First-principles data

Formula, System, Functional, Remark, Vbi at D = 0 (top electron barrier minus bottom) [V]
a shorted capacitor of polar (Pca21) Hf0.5Zr0.5O2 (001) between O-ended RuO2(100) electrodes, "8 cation planes thick, ordered alloy, rutile RuO2 strained to fit the film, abrupt single-domain model, polarization counted from cubic fluorite, with 1 O added for each outermost cation at its top interface", r²SCAN+rVV10, "not checked against measurements; carriers spilled into the film in r2SCAN+rVV10, so barriers and fields reflect a pinned band edge, not the interface; sensitive to spin; such voltages were far off in lab checks, mostly with the wrong sign", 1.75